Computed values

With harmonic transition-state theory on optB88-vdW//rev-vdW-DF2, we obtain for the reaction CH3C(CH2)CH3* → CH3C(CH)CH3* + H* on Al/Co-terminated CoAl(110) (remark: the same calculation in rev-vdW-DF2 missed its lab check on barriers) a decadic logarithm of the forward rate coefficient in s⁻¹ at 200 °C of 10.4, a decadic logarithm of the forward rate coefficient in s⁻¹ at 300 °C of 10.9, a decadic logarithm of the forward rate coefficient in s⁻¹ at 400 °C of 11.3, a 300 °C reverse rate constant per site at unit coverages, log10(k/s⁻¹) of 8.3 and a log10 of the reaction probability per gas-surface collision at 300 °C of 0.0. With harmonic transition-state theory on rev-vdW-DF2, we obtain for the loss of one H atom from adsorbed NH3 to the Ir(111) surface, leaving NH2* and H* (remark: this method missed its lab check on barriers) a decadic logarithm of the forward rate coefficient in s⁻¹ at 200 °C of 0.7, a decadic logarithm of the forward rate coefficient in s⁻¹ at 300 °C of 2.7, a decadic logarithm of the forward rate coefficient in s⁻¹ at 400 °C of 4.2, a 300 °C reverse rate constant per site at unit coverages, log10(k/s⁻¹) of 5.3 and a log10 of the reaction probability per gas-surface collision at 300 °C of -2.2. Calculations on Ti(C6H6)(NH2)* → Ti(C6H6)* + NH2* on N/Ti-terminated TiN(100) with harmonic transition-state theory on optB88-vdW//rev-vdW-DF2 (remark: the same calculation in rev-vdW-DF2 missed its lab check on barriers) yield a decadic logarithm of the forward rate coefficient in s⁻¹ at 200 °C of -2.8, a decadic logarithm of the forward rate coefficient in s⁻¹ at 300 °C of 0.0, a decadic logarithm of the forward rate coefficient in s⁻¹ at 400 °C of 1.9 and a 300 °C reverse rate constant per site at unit coverages, log10(k/s⁻¹) of 10.7. Calculations on the reaction COOH* → CO* + OH* on Si-terminated Mo5Si3(110) with harmonic transition-state theory on rev-vdW-DF2 (remark: this method missed its lab check on barriers) yield a decadic logarithm of the forward rate coefficient in s⁻¹ at 200 °C of 9.3, a decadic logarithm of the forward rate coefficient in s⁻¹ at 300 °C of 10.0, a decadic logarithm of the forward rate coefficient in s⁻¹ at 400 °C of 10.5 and a 300 °C reverse rate constant per site at unit coverages, log10(k/s⁻¹) of 0.1. With harmonic transition-state theory on optB88-vdW//rev-vdW-DF2, we obtain for the reaction H2* + Cl* → HCl* + H* on Mo/Si-terminated tetragonal MoSi2(110) (remark: the same calculation in rev-vdW-DF2 missed its lab check on barriers) a log10 of the forward rate constant in site⁻¹ s⁻¹ at 200 °C and unit coverages of -1.6, a log10 of the forward rate constant in site⁻¹ s⁻¹ at 300 °C and unit coverages of 0.8, a log10 of the forward rate constant in site⁻¹ s⁻¹ at 400 °C and unit coverages of 2.5 and a 300 °C reverse rate constant per site at unit coverages, log10(k/s⁻¹) of 11.6. Calculations on the splitting of surface-bound RuO into adsorbed ruthenium and oxygen atoms on Ru(0001) with harmonic transition-state theory on rev-vdW-DF2 (remark: this method missed its lab check on barriers) yield a decadic logarithm of the forward rate coefficient in s⁻¹ at 200 °C of 8.8, a decadic logarithm of the forward rate coefficient in s⁻¹ at 300 °C of 9.4, a decadic logarithm of the forward rate coefficient in s⁻¹ at 400 °C of 9.8 and a 300 °C reverse rate constant per site at unit coverages, log10(k/s⁻¹) of 5.7. Calculations on scission of surface-bound CH3CCHCC into surface-bound CH3CCH and C2 on Mo(321) with harmonic transition-state theory on r²SCAN+rVV10//rev-vdW-DF2 (remark: the same calculation in rev-vdW-DF2 missed its lab check on barriers; the barrier may be far too high, as the path may not begin at the reactant's lowest pose) yield a decadic logarithm of the forward rate coefficient in s⁻¹ at 200 °C of 6.3, a decadic logarithm of the forward rate coefficient in s⁻¹ at 300 °C of 7.4, a decadic logarithm of the forward rate coefficient in s⁻¹ at 400 °C of 8.2 and a 300 °C reverse rate constant per site at unit coverages, log10(k/s⁻¹) of 0.0. Calculations on the reaction CCHCHO* → CCHCO* + H* on Cu(111) with harmonic transition-state theory on rev-vdW-DF2 (remark: this method missed its lab check on barriers) yield a decadic logarithm of the forward rate coefficient in s⁻¹ at 200 °C of 2.8, a decadic logarithm of the forward rate coefficient in s⁻¹ at 300 °C of 4.6, a decadic logarithm of the forward rate coefficient in s⁻¹ at 400 °C of 5.9 and a 300 °C reverse rate constant per site at unit coverages, log10(k/s⁻¹) of 9.7. Calculations on the surface reaction MoO2Cl2* + H* → MoO2Cl* + HCl* on the Si-terminated Mo3Si(110) surface with harmonic transition-state theory on r²SCAN+rVV10//rev-vdW-DF2 (remark: the same calculation in rev-vdW-DF2 missed its lab check on barriers) yield a log10 of the forward rate constant in site⁻¹ s⁻¹ at 200 °C and unit coverages of 2.0, a log10 of the forward rate constant in site⁻¹ s⁻¹ at 300 °C and unit coverages of 4.1, a log10 of the forward rate constant in site⁻¹ s⁻¹ at 400 °C and unit coverages of 5.6 and a 300 °C reverse rate constant per site at unit coverages, log10(k/s⁻¹) of 8.7. Calculations on the reaction cyclo[C(CH3)CH2CH2CHCH]* → MeCpH* + H* on Al/Sc-terminated Al3Sc(111) (MeCpH: 1-methylcyclopentadiene) with harmonic transition-state theory on rev-vdW-DF2 (remark: this method missed its lab check on barriers) yield a decadic logarithm of the forward rate coefficient in s⁻¹ at 200 °C of 7.2, a decadic logarithm of the forward rate coefficient in s⁻¹ at 300 °C of 8.3, a decadic logarithm of the forward rate coefficient in s⁻¹ at 400 °C of 9.1 and a 300 °C reverse rate constant per site at unit coverages, log10(k/s⁻¹) of 6.3. Calculations on the elementary step cyclo[CCCCHCHCH]* ⟶ CCHCHCHCC* on the Al-terminated (100) facet of RuAl with harmonic transition-state theory on r²SCAN+rVV10//rev-vdW-DF2 (remark: the same calculation in rev-vdW-DF2 missed its lab check on barriers; only an estimate, as no saddle converged) yield a decadic logarithm of the forward rate coefficient in s⁻¹ at 200 °C of -9.2, a decadic logarithm of the forward rate coefficient in s⁻¹ at 300 °C of -5.3, a decadic logarithm of the forward rate coefficient in s⁻¹ at 400 °C of -2.6 and a decadic logarithm of the backward rate coefficient in s⁻¹ at 300 °C of 6.4. With harmonic transition-state theory on RPBE//rev-vdW-DF2, we obtain for the dissociation of adsorbed TiBr into adsorbed Ti and adsorbed Br on the Si-terminated (111) surface of C54 TiSi2 a decadic logarithm of the forward rate coefficient in s⁻¹ at 200 °C of 0.9, a decadic logarithm of the forward rate coefficient in s⁻¹ at 300 °C of 3.1, a decadic logarithm of the forward rate coefficient in s⁻¹ at 400 °C of 4.7 and a 300 °C reverse rate constant per site at unit coverages, log10(k/s⁻¹) of 13.1. Calculations on the formation of Ti(N(CH3)2)2Cl* and AlH2Cl* from Ti(N(CH3)2)2Cl2* and AlH2* on the Al termination of Al3Ti(110) with harmonic transition-state theory on rev-vdW-DF2 (remark: this method missed its lab check on barriers) yield a log10 of the forward rate constant in site⁻¹ s⁻¹ at 200 °C and unit coverages of 7.5, a log10 of the forward rate constant in site⁻¹ s⁻¹ at 300 °C and unit coverages of 8.5, a log10 of the forward rate constant in site⁻¹ s⁻¹ at 400 °C and unit coverages of 9.2 and a 300 °C reverse rate constant per site at unit coverages, log10(k/s⁻¹) of 5.8. Calculations on the reaction cyclo[C(CH2CH3)(SiH2)CHCHCHCH]* → (EtCp)* + SiH2* on Si-terminated IrSi(011) (axes b < a < c) with harmonic transition-state theory on rev-vdW-DF2 (remark: this method missed its lab check on barriers) yield a decadic logarithm of the forward rate coefficient in s⁻¹ at 200 °C of 2.8, a decadic logarithm of the forward rate coefficient in s⁻¹ at 300 °C of 4.7, a decadic logarithm of the forward rate coefficient in s⁻¹ at 400 °C of 6.1 and a 300 °C reverse rate constant per site at unit coverages, log10(k/s⁻¹) of 4.4. Calculations on the reaction Al(EtCp)* → Al* + (EtCp)* on Al/Ni-terminated NiAl(110) with harmonic transition-state theory on optB88-vdW//rev-vdW-DF2 (remark: the same calculation in rev-vdW-DF2 missed its lab check on barriers) yield a decadic logarithm of the forward rate coefficient in s⁻¹ at 200 °C of -4.8, a decadic logarithm of the forward rate coefficient in s⁻¹ at 300 °C of -1.6, a decadic logarithm of the forward rate coefficient in s⁻¹ at 400 °C of 0.6, a 300 °C reverse rate constant per site at unit coverages, log10(k/s⁻¹) of 10.8 and a log10 of the reaction probability per gas-surface collision at 300 °C of 0.0. Calculations on the reaction (Cp)* → cyclo[CCHCHCHCH]* + H* on Rh(111) precovered with 9.9 O per nm² (in-plane cell area 1.01 nm²) with harmonic transition-state theory on r²SCAN+rVV10//rev-vdW-DF2 (remark: the same calculation in rev-vdW-DF2 missed its lab check on clean surfaces' barriers; the layer rearranges into a higher form than its reference, and a lower one may exist; the search may have missed a lower arrangement of the layer; the slab's lower magnetic state isn't used) yield a decadic logarithm of the forward rate coefficient in s⁻¹ at 200 °C of -2.8, a decadic logarithm of the forward rate coefficient in s⁻¹ at 300 °C of 0.1, a decadic logarithm of the forward rate coefficient in s⁻¹ at 400 °C of 2.2 and a 300 °C reverse rate constant per site at unit coverages, log10(k/s⁻¹) of 10.8. With harmonic transition-state theory on r²SCAN+rVV10//rev-vdW-DF2, we obtain for CH3CH2CH2* → CH3CHCH2* + H* on the N-terminated ε-TaN(10-11) surface (remark: the same calculation in rev-vdW-DF2 missed its lab check on barriers) a decadic logarithm of the forward rate coefficient in s⁻¹ at 200 °C of 10.7, a decadic logarithm of the forward rate coefficient in s⁻¹ at 300 °C of 11.1, a decadic logarithm of the forward rate coefficient in s⁻¹ at 400 °C of 11.4 and a 300 °C reverse rate constant per site at unit coverages, log10(k/s⁻¹) of 2.4. With harmonic transition-state theory on RPBE//rev-vdW-DF2, we obtain for the reaction Hf(NH2)I2* → Hf(NH2)I* + I* on Hf/N-terminated HfN(100) a decadic logarithm of the forward rate coefficient in s⁻¹ at 200 °C of 11.4, a decadic logarithm of the forward rate coefficient in s⁻¹ at 300 °C of 11.5 and a decadic logarithm of the forward rate coefficient in s⁻¹ at 400 °C of 11.6. With harmonic transition-state theory on r²SCAN+rVV10//rev-vdW-DF2, we obtain for the reaction Ti(C6H6)* → Ti(cyclo[CCHCHCHCHCH])* + H* on Si-terminated TiSi(210) (axes b < c < a) (remark: the same calculation in rev-vdW-DF2 missed its lab check on barriers; the barrier may be too low, as DFT didn't follow the whole path) a decadic logarithm of the forward rate coefficient in s⁻¹ at 200 °C of 1.9, a decadic logarithm of the forward rate coefficient in s⁻¹ at 300 °C of 3.8, a decadic logarithm of the forward rate coefficient in s⁻¹ at 400 °C of 5.1 and a 300 °C reverse rate constant per site at unit coverages, log10(k/s⁻¹) of 2.8. Calculations on CHCHCCHCH(a) → CHCHC(a) + C2H2(a) at the Si-terminated NiSi2(111) surface with harmonic transition-state theory on r²SCAN+rVV10//rev-vdW-DF2 (remark: the same calculation in rev-vdW-DF2 missed its lab check on barriers) yield a decadic logarithm of the forward rate coefficient in s⁻¹ at 200 °C of -7.5, a decadic logarithm of the forward rate coefficient in s⁻¹ at 300 °C of -3.9, a decadic logarithm of the forward rate coefficient in s⁻¹ at 400 °C of -1.3 and a 300 °C reverse rate constant per site at unit coverages, log10(k/s⁻¹) of 5.2. Calculations on the reaction HBr* → Br* + H* on Si-terminated ZrSi2(021) (axes c < a < b) with harmonic transition-state theory on RPBE//rev-vdW-DF2 (remark: the saddle is mainly another motion than the bond's breaking; the reactant is unbound in this method, so this means little) yield a decadic logarithm of the forward rate coefficient in s⁻¹ at 200 °C of 12.5, a decadic logarithm of the forward rate coefficient in s⁻¹ at 300 °C of 12.6 and a decadic logarithm of the forward rate coefficient in s⁻¹ at 400 °C of 12.7. With harmonic transition-state theory on RPBE//rev-vdW-DF2, we obtain for the CH2N* → HCN* + H* step on ruthenium/silicon-terminated CsCl-type RuSi(110) a decadic logarithm of the forward rate coefficient in s⁻¹ at 200 °C of -0.7, a decadic logarithm of the forward rate coefficient in s⁻¹ at 300 °C of 1.8, a decadic logarithm of the forward rate coefficient in s⁻¹ at 400 °C of 3.5 and a 300 °C reverse rate constant per site at unit coverages, log10(k/s⁻¹) of 5.3. Calculations on the reaction Al(CH3CH(CH2)CH3)(Cp)* → Al(Cp)* + CH3CH(CH2)CH3* on Al-terminated γ-TiAl(110) with harmonic transition-state theory on optB88-vdW//rev-vdW-DF2 (remark: the same calculation in rev-vdW-DF2 missed its lab check on barriers; no saddle, as the path falls straight to the products) yield a decadic logarithm of the forward rate coefficient in s⁻¹ at 200 °C of 12.2, a decadic logarithm of the forward rate coefficient in s⁻¹ at 300 °C of 12.3, a decadic logarithm of the forward rate coefficient in s⁻¹ at 400 °C of 12.3 and a 300 °C reverse rate constant per site at unit coverages, log10(k/s⁻¹) of 11.7. With harmonic transition-state theory on RPBE//rev-vdW-DF2, we obtain for CHCCH(a) → CHC(a) + CH(a) at the Si-terminated TaSi2(10-12) surface (remark: the surface itself rearranges) a decadic logarithm of the forward rate coefficient in s⁻¹ at 200 °C of 0.6, a decadic logarithm of the forward rate coefficient in s⁻¹ at 300 °C of 2.8, a decadic logarithm of the forward rate coefficient in s⁻¹ at 400 °C of 4.4 and a 300 °C reverse rate constant per site at unit coverages, log10(k/s⁻¹) of 1.0.